{"formula": "Sb", "sg": "Pmma", "xc": "r2SCAN+rVV10", "volume-normalised absorption cross-section of a small spherical particle in water over 400–700 nm [μm²/μm³]": 5.3, "volume-normalised absorption cross-section of a small spherical particle in water over 700–1350 nm [μm²/μm³]": 1.4}
{"formula": "Mg3AlSb3", "sg": "Pnma", "xc": "r²SCAN", "aluminum 3p occupation number per atom": 2.1, "antimony 5s occupation number per atom": 1.7, "VBM-referenced center of mass of the occupied Sb 5s partial DOS [eV]": -9.38, "antimony 5p occupation number per atom": 4.5, "VBM-referenced center of mass of the occupied Sb 5p partial DOS [eV]": -2.63}
{"formula": "TlGdSe4", "sg": "P4/nbm", "xc": "HSE", "calculated Eg^dir [eV]": 2.12, "calculated Eg (with SOC) [eV]": 1.10}
{"formula": "Sr3Al2SbO9", "sg": "P-3m1", "xc": "r²SCAN", "magnitude of CQ(Sb) [MHz]": 8.17, "Sb NQR frequency ν_NQR (highest line) [MHz]": 2.45}